Calculated properties

ordered Sb2Te0.5Se2.5 [No. 31], elements: metals by r2SCAN+rVV10 => energy of the cheapest swap of two unlike atoms 1.33 eV
FeCoN [No. 99], elements: metals by r²SCAN => energy of the cheapest swap of two unlike atoms 0.21 eV
Sr3MgOs2Si3 [P4/nmm], elements: metals by GGA-PBEsol => energy of the cheapest swap of two unlike atoms 1.95 eV
Be2RaAs2 [No. 164] by r²SCAN => energy of the cheapest swap of two unlike atoms 1.33 eV
Bi4HfBa4 [No. 218], elements: metals by r2SCAN+rVV10 (remark: another defect is cheaper) => energy of the cheapest swap of two unlike atoms 3.29 eV
Cs2CuGaAs2 [P42/m], elements: metals by r2SCAN+rVV10 (remark: another defect is cheaper) => energy of the cheapest swap of two unlike atoms 1.51 eV
PdBa4Se3 [No. 187], elements: metals by r2SCAN+rVV10 (remark: another defect is cheaper) => energy of the cheapest swap of two unlike atoms 1.97 eV
Mg4Ba2Ge3 [No. 189], elements: metals by r²SCAN => energy of the cheapest swap of two unlike atoms 1.44 eV
Ga2CuCa3P3S [No. 166], elements: metals by r²SCAN => energy of the cheapest swap of two unlike atoms 2.07 eV
Y2PtGe6 [Cmce], elements: metals by r²SCAN => energy of the cheapest swap of two unlike atoms 1.16 eV
Mn2Al3Si2 [Cm] by r²SCAN => energy of the cheapest swap of two unlike atoms 0.20 eV
LaWN3 [C2/c] by HSE => energy of the cheapest swap of two unlike atoms 3.96 eV
Tl2Ga2Se3S [Aea2], elements: metals by r²SCAN => energy of the cheapest swap of two unlike atoms 2.14 eV
RuTeSe [No. 198], elements: metals by r2SCAN+rVV10 => energy of the cheapest swap of two unlike atoms 5.16 eV
M'-type TaGdO4 by r²SCAN => energy of the cheapest swap of two unlike atoms 2.87 eV
Ga2BaTe4 [No. 97], elements: metals by r2SCAN+rVV10 (remark: another defect is cheaper) => energy of the cheapest swap of two unlike atoms 3.81 eV
AlCo5Zr2B2 [No. 127] by r²SCAN => energy of the cheapest swap of two unlike atoms 1.12 eV
B2 RhAl [Pm-3m], elements: metals by r²SCAN => energy of the cheapest swap of two unlike atoms 4.33 eV
RuSn2Te2 [No. 4], elements: metals by r2SCAN+rVV10 => energy of the cheapest swap of two unlike atoms 0.94 eV
Zr2N2Po [No. 137], elements: metals by r²SCAN => energy of the cheapest swap of two unlike atoms 9.03 eV
LiTmHfSe4 [P4122], elements: metals by r2SCAN+rVV10 => energy of the cheapest swap of two unlike atoms 0.17 eV
Na2IrN [P-3m1], elements: metals by r²SCAN => energy of the cheapest swap of two unlike atoms 4.15 eV
Co15Ti8Si8 [No. 216], elements: metals by r²SCAN => energy of the cheapest swap of two unlike atoms 2.40 eV
Al3SbP2 [No. 113] by r2SCAN+rVV10 => energy of the cheapest swap of two unlike atoms 3.07 eV
ZrCuRbS3 [No. 11] by r²SCAN => energy of the cheapest swap of two unlike atoms 2.01 eV
inverse spinel Ga2MgO4 [No. 74], elements: metals by r²SCAN => energy of the cheapest swap of two unlike atoms 0.07 eV
L10 PtNi [No. 123] by r²SCAN => energy of the cheapest swap of two unlike atoms 0.58 eV
AuThH [No. 63] by r²SCAN => energy of the cheapest swap of two unlike atoms 3.34 eV
TiAg2BaS4 [No. 23], elements: metals by r²SCAN => energy of the cheapest swap of two unlike atoms 1.01 eV
AgLa2PO2 [No. 194], elements: metals by r²SCAN (remark: another defect is cheaper) => energy of the cheapest swap of two unlike atoms 5.67 eV
Fe14Ca4O25 [No. 155], elements: metals by r2SCAN+U => energy of the cheapest swap of two unlike atoms 0.86 eV
Ag3VSe4 [P-43m], elements: metals by r²SCAN => energy of the cheapest swap of two unlike atoms 1.40 eV